Simulation summary

* Mn2CrSe3S (Cm): hybrid DFT (HSE06) theoretical band gap 0.00 eV
* Ag2Sc3 (I4/mmm): DFT (r2SCAN) interband ε2 (3 eV) 7.6, interband ε2 (5 eV) 5.5
* Au3AgLa2Si4 (P-4m2): DFT (r2SCAN) energy of formation -0.61 eV/atom
* AgBa2O2Cl (R-3m): r²SCAN+rVV10 mean Bader charge (Ag) 0.34 e, mean Bader charge (Ba) 1.54 e, mean Bader charge (O) -1.29 e, mean Bader charge (Cl) -0.83 e
* UHgTlBr6 (P-31c): r²SCAN+U mean electron mass 30.00 m_e
* NiYCa (Cmcm): DFT (r2SCAN) unscreened plasma energy of free electrons 3.24 eV, least unscreened plasma energy over polarisations 2.66 eV, lowest plasmon 10.75 eV, plasmonic quality −ε1/ε2 at 633 nm 0.34, sunlight absorbed by an opaque piece 39 %, daylight through a 10 nm film 35 %
* Cu4ScY2Ge2Si2 (Immm): DFT (r2SCAN) resistivity times mean free path along worst axis 58.0 ×10⁻¹⁶ Ω m²
* MgPtCuAu (Pmmm): DFT (r2SCAN) elastic constant (C11) 193 GPa, elastic constant (C12) 118 GPa, elastic constant (C13) 119 GPa, elastic constant (C22) 224 GPa, elastic constant (C23) 130 GPa, elastic constant (C33) 222 GPa
* PtPd2Sc4 (R-3m): DFT (r2SCAN) volume 19.7 Å³/atom
* C15H8N2OS (P2_1): r²SCAN+rVV10 theoretical band gap 1.99 eV
* PuRu3B2 (P6/mmm): DFT (r2SCAN) net moment 0.69 μB/atom
* Cs2MnNp2S6 (C2/m): r²SCAN+rVV10 band centre from the valence band top (filled shells, Np 5f) -0.87 eV, electrons per atom (filled shells, S 3p) 4.7, band centre from the valence band top (filled shells, S 3p) -2.24 eV
* Bi2Pd9Zr (P4/mmm): DFT (r2SCAN) mean interband ε2 from 800 to 2500 nm 38
* UNaRb2Cl8 (P2/m): r²SCAN+U site moments (U) 1.11 μB
* Zn12Sc (I4/mmm): DFT (r2SCAN) interband ε2 (0.5 eV) 62, interband ε2 (0.75 eV) 57, interband ε2 (1 eV) 48, interband ε2 (1.25 eV) 30, interband ε2 (1.5 eV) 28, interband ε2 (2 eV) 33
* C12H8Cu2N4S3 (P2/c): r²SCAN+rVV10 bulk modulus 16 GPa
* InNi2Zr2 (Cmmm): DFT (r2SCAN) electrons per atom (filled shells, Zr 4d) 3.1, band centre from the Fermi level (filled shells, Zr 4d) -2.29 eV, electrons per atom (filled shells, Ni 3d) 8.8, band centre from the Fermi level (filled shells, Ni 3d) -2.35 eV, electrons per atom (filled shells, In 5s) 1.2, band centre from the Fermi level (filled shells, In 5s) -6.02 eV
* YNb2Fe2 (I4/mmm): DFT (r2SCAN) field gradient Vzz (Y) 3.28 ×10²¹ V/m², field gradient's asymmetry (Y) 0.00, field gradient Vzz (Nb) 8.68 ×10²¹ V/m², field gradient's asymmetry (Nb) 0.00, quadrupole coupling size (Nb) 67.2 MHz, highest NQR line (Nb) 11.2 MHz
* PtPdS2 (Pmna): DFT (r2SCAN) electrons per atom (filled shells, Pd 4d) 8.9, band centre from the valence band top (filled shells, Pd 4d) -2.74 eV, electrons per atom (filled shells, Pt 5d) 8.7, band centre from the valence band top (filled shells, Pt 5d) -2.78 eV, electrons per atom (filled shells, S 3p) 4.4, band centre from the valence band top (filled shells, S 3p) -4.27 eV
* Cr3Mo3Si2 (R32): DFT (r2SCAN) reflectance (450 nm) 60 %, reflectance (550 nm) 61 %, reflectance (633 nm) 62 %, reflectance (650 nm) 62 %
* TcCoSr2O6 (P-1): r²SCAN+U mean electron mass 3.40 m_e
* FeTaNb2Se10 (Pm): r²SCAN+rVV10 volume 22.1 Å³/atom
* Ni2AgGa2 (P4/mbm): DFT (r2SCAN) electrons per atom (filled shells, Ni 3d) 8.9, band centre from the Fermi level (filled shells, Ni 3d) -1.95 eV, electrons per atom (filled shells, Ag 4d) 9.8, band centre from the Fermi level (filled shells, Ag 4d) -5.26 eV, electrons per atom (filled shells, Ga 4s) 1.2, band centre from the Fermi level (filled shells, Ga 4s) -7.45 eV
* ZnAgMg (Imma): DFT (r2SCAN) interband ε2 (0.5 eV) 44, interband ε2 (0.75 eV) 42, interband ε2 (1 eV) 53, interband ε2 (1.25 eV) 49, interband ε2 (1.5 eV) 33, interband ε2 (2 eV) 16
* AlWIr2 (P4/mmm): DFT (r2SCAN) reflectance (450 nm) 57 %, reflectance (550 nm) 57 %, reflectance (633 nm) 51 %, reflectance (650 nm) 50 %
* Ru2MgLa2Sr4O12 (P4/nmm): DFT (r2SCAN) electrons per atom (filled shells, La 5d) 1.2, band centre from the Fermi level (filled shells, La 5d) -3.09 eV, electrons per atom (filled shells, La 4f) 0.2, band centre from the Fermi level (filled shells, La 4f) -2.31 eV, electrons per atom (filled shells, Ru 4d) 5.9, band centre from the Fermi level (filled shells, Ru 4d) -4.02 eV
* YTiAl4 (F-43m): DFT (r2SCAN) elastic constant (C11) 200 GPa, elastic constant (C12) 44.9 GPa, elastic constant (C44) 64.6 GPa
* AcSbBr6 (C2/m): r²SCAN+rVV10 electron mass (along [10−1]) 0.15 m_e, electron mass (along b) 6.6 m_e, electron mass (along [101]) 11 m_e
* ZnFe2O4 (P3m1): r²SCAN+U net moment 0.24 μB/atom
* MnSnP2O8 (P2_1/m): r²SCAN+U nearest neighbours (P–O) 1.49 Å, nearest neighbours (Sn–O) 2.00 Å, nearest neighbours (Mn–O) 2.06 Å
* IrDySi (Pnma): DFT (r2SCAN) shear modulus 78.4 GPa, Young's modulus 201 GPa, Poisson ratio 0.28, density 11.9 g/cm³, hydrostatic bulk modulus 155 GPa, universal anisotropy index 0.74
* HgCsCl3 (P3_2): r²SCAN+rVV10 electrons per atom (filled shells, Cs 5p) 6.0, band centre from the valence band top (filled shells, Cs 5p) -6.61 eV, electrons per atom (filled shells, Hg 5d) 9.9, band centre from the valence band top (filled shells, Hg 5d) -5.64 eV, electrons per atom (filled shells, Cl 3p) 5.6, band centre from the valence band top (filled shells, Cl 3p) -1.77 eV